* orthorhombic Zn2AlO2N in #36: r²SCAN gap slope with pressure 22.3 meV/GPa, computed gap slope with log volume -3.65 eV, computed least direct gap slope with log volume -3.62 eV, hydrostatic bulk modulus 164 GPa
* MnCr(PO4)2 in P21/m: r²SCAN+U gap slope with pressure 19.9 meV/GPa, computed gap slope with log volume -1.49 eV, computed least direct gap slope with log volume -0.17 eV, log moment slope with log volume 0.09, hydrostatic bulk modulus 75.0 GPa